MgTaOsIr (F-43m); DFT-r2SCAN; E_form -0.5 eV/atom
BiS (P-3m1); r²SCAN+rVV10; E_form -0.3 eV/atom
Ba₈Ag₂SnTe₅ (I4/mmm); r²SCAN+rVV10; E_form -1.4 eV/atom
KBaCa₃Co₈GaGe₇ (I4mm); r²SCAN+rVV10; E_form -0.3 eV/atom